Computed values

HSE06 on r2SCAN+rVV10 geometries run on Y,V:HfO2, orthorhombic Pbcn, 3.12% Y + 3.12% V on cation sites, zero pressure, one Hf30YVO64 SQS (remark: not checked against measurements) finished: relative energy (polar Pca2_1 phase = 0) = -12.2 meV per formula unit
r2SCAN+rVV10 run on Si,Ti:HfO2, orthorhombic Pbcn, 6.25% Si + 6.25% Ti on cation sites, zero pressure, one Hf28Si2Ti2O64 SQS (remark: not checked against measurements; the polar phase is strongly distorted) finished: relative energy (polar Pca2_1 phase = 0) = 16.6 meV per formula unit
r²SCAN run on t-ZrO2 (P42/nmc) co-doped on the anion sublattice with 1.56% N and 1.56% F, variable-cell relaxation to zero stress, Zr32O62NF supercell (remark: the same calculation in r2SCAN+rVV10 missed its lab check) finished: relative energy (polar Pca2_1 phase = 0) = 34.9 meV per formula unit
DFT-LDA run on antipolar orthorhombic Pbca HfO2 with a terbium cation fraction of 6.25% and a compensating oxygen-vacancy concentration of 1.56% of O sites, zero pressure, one Hf30Tb2O63 SQS (remark: not checked against measurements) finished: relative energy (polar Pca2_1 phase = 0) = -10.8 meV per formula unit
r²SCAN run on tetragonal (P42/nmc) Hf0.75Zr0.25O2 doped with 3.12 at.% Ti (cation basis), zero pressure, one Hf23Zr8TiO64 SQS (remark: the same calculation in r2SCAN+rVV10 missed its lab check) finished: relative energy (polar Pca2_1 phase = 0) = 59.7 meV per formula unit
r2SCAN+rVV10 run on Eu-doped monoclinic Hf0.5Zr0.5O2 (P21/c) with Eu on 6.25% of cation sites and charge-compensating vacancies on 1.56% of O sites, zero pressure, one Hf15Zr15Eu2O63 SQS (remark: not checked against measurements) finished: relative energy (polar Pca2_1 phase = 0) = -22.9 meV per formula unit
r²SCAN run on P21/c Hf0.5Zr0.5O2 co-doped with 6.25% Al on the cation sublattice and 3.12% Cl on the anion sublattice, zero pressure, one Hf15Zr15Al2O62Cl2 SQS (remark: not checked against measurements) finished: relative energy (polar Pca2_1 phase = 0) = -49.6 meV per formula unit
GGA-PBEsol run on antipolar orthorhombic Pbca Hf0.75Zr0.25O2 with an yttrium cation fraction of 12.5% and a compensating oxygen-vacancy concentration of 3.12% of O sites, zero pressure, one Hf21Zr7Y4O62 SQS (remark: not checked against measurements) finished: relative energy (polar Pca2_1 phase = 0) = -1.3 meV per formula unit
HSE06 on r2SCAN+rVV10 geometries run on antipolar orthorhombic Pbca ZrO2 with a terbium cation fraction of 12.5% and a compensating oxygen-vacancy concentration of 3.12% of O sites, zero pressure, one Zr28Tb4O62 SQS (remark: not checked against measurements; a more distorted form of the stress-free polar phase is lower) finished: relative energy (polar Pca2_1 phase = 0) = -11.3 meV per formula unit
DFT-LDA run on Mg+Ta co-substituted Hf0.5Zr0.5O2 with the tetragonal P42/nmc structure (cation-site fractions: 6.25% Mg, 12.5% Ta), zero pressure, one Hf13Zr13Ta4Mg2O64 SQS (remark: the same calculation in r2SCAN+rVV10 missed its lab check; the tetragonal cell is distorted, and is tetragonal only on average) finished: relative energy (polar Pca2_1 phase = 0) = 30.8 meV per formula unit
GGA-PBEsol run on tetragonal (P42/nmc) HfO2 with Sc on 9.38% of the cation sites and P on 9.38% of the cation sites, stress-free, one quasi-random Hf26Sc3P3O64 cell (remark: the same calculation in r2SCAN+rVV10 missed its lab check; the tetragonal cell is distorted, and is tetragonal only on average) finished: relative energy (polar Pca2_1 phase = 0) = -118.4 meV per formula unit
DFT-LDA run on Cr-doped monoclinic Hf0.5Zr0.5O2 (P21/c) with Cr on 18.8% of cation sites and charge-compensating vacancies on 4.69% of O sites, zero pressure, one Hf13Zr13Cr6O61 SQS (remark: not checked against measurements) finished: relative energy (polar Pca2_1 phase = 0) = -28.1 meV per formula unit
r2SCAN+rVV10 run on monoclinic (P21/c) ZrO2 with N on 3.12% of the anion sites and Cl on 3.12% of the anion sites, stress-free, Zr32O60N2Cl2 cell (remark: not checked against measurements) finished: relative energy (polar Pca2_1 phase = 0) = -45.0 meV per formula unit
r²SCAN run on Eu-doped monoclinic Hf0.5Zr0.5O2 (P21/c) with Eu on 12.5% of cation sites and charge-compensating vacancies on 3.12% of O sites, zero pressure, one Hf14Zr14Eu4O62 SQS (remark: not checked against measurements) finished: relative energy (polar Pca2_1 phase = 0) = -25.3 meV per formula unit
DFT-LDA run on antipolar orthorhombic (Pbca) HfO2 with N on 3.12% of the anion sites and H on 3.12% of the anion sites, variable-cell relaxation to zero stress, Hf32O60N2H2 supercell (remark: not checked against measurements) finished: relative energy (polar Pca2_1 phase = 0) = -18.2 meV per formula unit
GGA-PBEsol run on (Ba, W) co-doped monoclinic HfO2 (P21/c) with 3.12% Ba and 3.12% W on the cation sites, zero pressure, one Hf30BaWO64 SQS (remark: not checked against measurements) finished: relative energy (polar Pca2_1 phase = 0) = -47.3 meV per formula unit